Simulation summary

Task: estimate the DFT-PBEsol result for HgMgSeTe [R3m].
Answer: min. optical phonon freq. at Γ (imag. as negative) 25.20 cm-1

Task: estimate the N12 result for BaWPO6 [P312].
Answer: min. optical phonon freq. at Γ (imag. as negative) 84.84 cm-1

Task: estimate the SevenNet-l3i5 (machine-learned potential) result for Nb3Si5C8 [P3m1].
Answer: min. optical phonon freq. at Γ (imag. as negative) 47.67 cm-1

Task: estimate the PET-OMat-S (machine-learned potential) result for Ta2WSi3C6 [P3m1].
Answer: min. optical phonon freq. at Γ (imag. as negative) 51.82 cm-1

Q: What does rVV10 give for C18H16N2O4 [P-1]?
A: The min. optical phonon freq. at Γ (imag. as negative) is 60.91 cm-1.

Q: What does DFT-PBEsol give for Ga2AlP2As [I4/mmm]?
A: The min. optical phonon freq. at Γ (imag. as negative) is 39.06 cm-1.

Q: What does PET-OMat-S (machine-learned potential) give for RePd7Pt [Imm2]?
A: The min. optical phonon freq. at Γ (imag. as negative) is 98.58 cm-1.

Q: What does PET-OMat-S (machine-learned potential) give for Rh2Cu2Zn [R-3m]?
A: The min. optical phonon freq. at Γ (imag. as negative) is 65.05 cm-1.